dielectric-dependent range-separated hybrid r2SCAN predicts that S-substitutional W in freestanding ML 2H-MoS2 (remark: such values missed their lab check) has a (2+/+) defect level above the top of the valence band of -0.12 eV, a (2+/+) defect level below the bottom of the conduction band of 2.87 eV, an absolute (+2/+1) transition level (vacuum level = 0) of -6.78 eV, a (+/0) defect level above the top of the valence band of 1.28 eV, a (+/0) defect level below the bottom of the conduction band of 1.47 eV and an absolute (+1/0) transition level (vacuum level = 0) of -5.37 eV. HSE06 on r2SCAN geometries predicts that an O atom (bonded to 1 In, 2 Ga and 1 Zn; 2.99 Å from the defect) at an O vacancy holding one H (charge +1; as H on metal; the missing O was bonded to 3 Ga; nearest metals Ga at 1.6 Å, Ga at 2.1 Å, Ga at 2.7 Å, Ga at 2.8 Å and In at 3.3 Å) in amorphous InGaZnO4 (cooled at 3 K/ps) (remark: such values missed their lab check; a learned potential made the glass; includes a lasting rearrangement of the glass) has a ¹⁷O NMR quadrupolar coupling parameter C_Q of -2.53 MHz. DD-RSH-CAM predicts that interstitial N in alpha-Al2O3 [R-3c] (remark: the guest may have taken a host atom's site) has a minimum N–Al interatomic distance in charge state -3 of 1.85 angstrom. LAK on r2SCAN geometries predicts that an O atom (bonded to 2 In and 2 Ga; 3.28 Å from the defect) at interstitial H (charge -1; as H on metal; nearest metals Ga at 1.6 Å, Ga at 2.1 Å, Ga at 3.1 Å, In at 3.2 Å and In at 3.2 Å) in amorphous indium gallium zinc oxide with an atomic ratio of In:Ga:Zn = 3:1:1 (remark: such values missed their lab check; a learned potential made the glass; usually not the lowest form at this charge) has a ¹⁷O NMR quadrupolar coupling parameter C_Q of -2.09 MHz. HSE06 predicts that anion-doped polar o-Hf0.5Zr0.5O2 with 3.12% of the anion sites occupied by N and 1.56% of the O sites vacant as charge compensation (zero stress, one Hf16Zr16O61N2 special quasirandom structure (SQS)) (remark: not checked against measurements) has an a of 5.251 angstrom, a b lattice parameter of 5.048 angstrom and a c of 5.089 angstrom. r2SCAN+rVV10 gives an isolated W adatom on one Re layer pseudomorphic with Ru(0001) (remark: this method missed its lab check on metal adatoms; the added element's arrangement is assumed) an E_ads (vs. isolated atom, negative = bound) of -6.843 eV. LAK on r2SCAN geometries predicts that an O atom (bonded to 3 In and 1 Zn; 3.42 Å from the defect) at interstitial H (charge +1; as a hydroxyl; nearest metals In at 2.6 Å, In at 2.6 Å, Zn at 2.7 Å, Zn at 2.8 Å and Zn at 3.0 Å) in amorphous InZnO_x (In/Zn = 2/1) (remark: such values missed their lab check; a learned potential made the glass; includes a lasting rearrangement of the glass) has a ¹⁷O NMR quadrupolar coupling parameter C_Q of -0.96 MHz. HSE06 gives the P21/c monoclinic phase of ZrO2 with Mg dopants on 3.12% of cation sites and Nb co-dopants on 6.25% (zero stress, one Zr29Nb2MgO64 special quasirandom structure (SQS)) (remark: not checked against measurements) an average ion-clamped dielectric constant ε∞ of 4.55. B2GP-PLYP-D3(BJ)//ωB97X-D3(BJ) predicts that the gas-phase dissociative ionization e⁻ + Ga(OiPr) → Ga⁺ + OiPr + 2 e⁻ (remark: not checked against measurements) has a thermochemical threshold Eth(0 K) of 10.20 eV. r2SCAN+rVV10 predicts that the reaction O-H* + Ru(PhEt)(Et-chd) → O-Ru(PhEt)(Et-chd·H)* (Ru(PhEt)(Et-chd) = (1-ethyl-1,4-cyclohexadiene)(ethylbenzene)ruthenium) at a full inhibitor layer of (dimethylamino)trimethylsilane (bound by SiMe3(NMe2) + H* → SiC3H9* + C2H7N; 0.7 per nm²) on methyl-functionalized amorphous SiO2 (model of SiOCH) with 2.8 Si-CH3/nm² and 1.4 OH/nm² (lateral cell area: 1.45 nm²) (remark: a spectator ligand has slipped on or left its metal; one patch of a glass that a learned potential made; the slab may have a lower form) has a H–C distance between the reacting atoms in the transition state of 1.40 angstrom, a Ru–O distance between the reacting atoms in the transition state of 2.31 angstrom, an O–H distance between the reacting atoms in the transition state of 1.40 angstrom and a Ru–C distance between the reacting atoms in the transition state of 2.17 angstrom. optB88-vdW//rev-vdW-DF2 gives the reaction Rh(EtCp)(cod)(g) + 15 NH3(g) → Rh(s) + 15 HCN(g) + 51/2 H2(g) (cod: 1,5-cyclooctadiene) (remark: this method missed its lab check, putting depositions too far uphill) an E_elec(products) − E_elec(reactants) of 31.47 eV, a Gibbs reaction energy at 200 °C, all gases at 1 bar each of 9.62 eV, a Gibbs reaction energy at 300 °C, all gases at 1 bar each of 6.30 eV and a Gibbs reaction energy at 400 °C, all gases at 1 bar each of 2.92 eV. r2SCAN predicts that a Ge3≡Ge• dangling bond near the SiO2/Ge(001) interface (1.1 Å into the Ge from interface 2, total charge 0, reaction: Ge• + H2 → Ge-H + H) (remark: one path at one site in one model; the end was held apart, and is no minimum; a doubtful saddle; no saddle lies above both ends; not checked against measurements) has a reverse barrier of 0.00 eV.